Crystal	Symmetry	System	Method	Remark	Result
an extra In atom in amorphous Ta3N5	-	charge +1, mean over cells' lowest sites	r2SCAN meta-GGA	a learned potential made the glass; charge or spin leaves the guest in some cells	Bader charge of In 1.30 e; net spin moment 0.0 μB
In interstitial in a-CaMgSi2O6	-	q = +1, average of the lowest-energy sites of the cells	r2SCAN meta-GGA	a learned potential made the glass	Bader charge of In 0.81 e; net spin moment 0.0 μB
In substituted at the Hf position in non-crystalline Hf41Si11N48	-	averaged over sites	r2SCAN meta-GGA	a learned potential made the glass	Bader charge of In 1.09 e; Bader volume of In 16.2 Å³; magnetic moment of In 0 μB; distance from In to its nearest atom 2.20 Å
cubic C	Fd-3m, #227	In substituting for C at an intrinsic stacking fault (ISF) on (111), defect charge 0, associated charge carrier included, high-doping limit	r2SCAN meta-GGA	-	Bader charge of In (on the site nearest the fault plane) 1.36 e; distance from In to its nearest atom (on the site nearest the fault plane) 1.891 Å; Bader charge of In (far from the fault) 1.34 e; distance from In to its nearest atom (far from the fault) 1.888 Å; relaxation volume (far from the fault) 16.5 Å³
hexagonal Ta5N6	P6_3/mcm, #193	N-site In (In_N)	r2SCAN meta-GGA	-	Bader charge of In 1.05 e; magnetic moment of In 0 μB; relaxation volume 9.6 Å³; shortest In-N distance 2.24 Å; shortest In-Ta distance 2.76 Å
hexagonal MoP	P-6m2, #187	diffusion of interstitial In	r2SCAN meta-GGA	-	Bader charge of In (in the lowest state) 0.17 e; magnetic moment of In (in the lowest state) 0 μB; relaxation volume (in the lowest state) 26.7 Å³; shortest In-P distance (in the lowest state) 2.53 Å; shortest In-Mo distance (in the lowest state) 2.59 Å
Co(0001) (clean surface)	-	In atom (in C2H6In; bonded to 2 C, and to 2 Co of the surface) of the adsorbed product of the step InMe3 → InMe2* + Me*, adsorption density 1.19 nm⁻²	r²SCAN on r²SCAN+rVV10 geometries	the product may have lower forms	Bader charge of In (ground state) 0.87 e; Bader charge of In (with the core hole, counting its charge) 0.90 e; adsorbate's gain of Bader electrons with the core hole (which overstates the charge transfer) 0.94
hydroxylated bixbyite In2O3(111), with 3.4 bridging OH per nm²	-	surface In atom (bonded to 5 O, and to O of the adsorbate; 1.3 Å below the adsorbate-free surface's top heavy atom; one of 3 alike) beside the adsorbed product of the step OH* + H2O2 → OOH* + H2O, coverage 0.56 per nm²	r²SCAN on r²SCAN+rVV10 geometries	the product may have lower forms	Bader charge of In (ground state) 1.94 e; Bader charge of In (with the core hole, counting its charge) 2.37 e; range of the initial-state In 3d5/2 shifts over the like atoms (highest less lowest) 0.12 eV
In interstitial in a-Ta75Si25	-	relaxation started from the biggest holes in the network, averaged over sites	r2SCAN meta-GGA	a learned potential made the glass	Bader charge of In (at the easiest hop's saddle) -0.43 e; Bader volume of In (at the easiest hop's saddle) 18.6 Å³; magnetic moment of In (at the easiest hop's saddle) 0 μB; distance from In to its nearest atom (at the easiest hop's saddle) 2.55 Å
In interstitial in a-Y2O3	-	q = +3, average of the lowest-energy sites of the cells	r2SCAN meta-GGA	a learned potential made the glass	Bader charge of In 1.87 e; net spin moment 0.0 μB
bare α-Al2O3(0001)	-	In atom (bonded to 3 Cl, and to 3 O of the surface) of intact adsorbed InCl3, coverage 0.73 per nm²	r²SCAN on r²SCAN+rVV10 geometries	-	Bader charge of In (ground state) 1.83 e; Bader charge of In (with the core hole, counting its charge) 2.20 e; adsorbate's gain of Bader electrons with the core hole (which overstates the charge transfer) 0.31
ZrC	Fm-3m	In migration by the vacancy mechanism, on C's site, paired with a vacancy of C	r2SCAN meta-GGA	-	Bader charge of In (at the transition state) -0.38 e; magnetic moment of In (at the transition state) 0 μB; relaxation volume (at the transition state) 27.3 Å³; shortest In-C distance (at the transition state) 2.20 Å; shortest In-Zr distance (at the transition state) 2.62 Å